| formula | system | functional | remark | net spin on the atom (in its Voronoi cell) [electrons] |
|---|---|---|---|---|
| elemental silicon (Si) | substitutional nitrogen paired with substitutional gold, charge 0, spin 1, about C3v symmetry, nucleus: Si with 4 Si at 2.36 Å, 5.9 Å from the atom with the most spin, mean of 3 alike | DD-PBE0 on HSE06 geometries | the ground state is unsure | 0.020 |